Computed values

At the DFT-r2SCAN level, a (10$\bar{1}$0)-oriented Ba$_3$P$_2$S$_8$ surface in P$\bar{3}$m1 shows a surface energy per unit area of 0.32 J m⁻².

At the DFT-r2SCAN level, a (1 0 3)-oriented Fe$_5$B$_3$ surface in I4/mcm shows a surface energy per unit area of 2.73 J m⁻².

At the DFT-r2SCAN level, a (3 3 1)-oriented fluorite-type ScH$_2$ surface in Fm$\bar{3}$m shows a surface energy per unit area of 1.22 J m⁻².

According to DFT-r2SCAN, the (21-30) surface of ScMgIn in P63/mmc has a surface energy per unit area of 1.11 J m⁻².

At the DFT-r2SCAN level, a (1 0 5)-oriented CaZr$_2$Ir$_2$ surface in I4/mmm shows a surface energy per unit area of 1.49 J m⁻².

At the DFT-r2SCAN level, the (011) surface of LiLa2NbO6 in P21/c (another cut) shows a surface energy per unit area of 1.06 J m⁻².

According to DFT-r2SCAN, a (1 0 0)-oriented Pm$_4$Si$_3$ surface in I$\bar{4}$3d has a surface energy per unit area of 1.18 J m⁻².

At the DFT-r2SCAN level, a (1 1 0)-oriented Ce$_3$OsSi surface in Fmmm shows a surface energy per unit area of 1.00 J m⁻².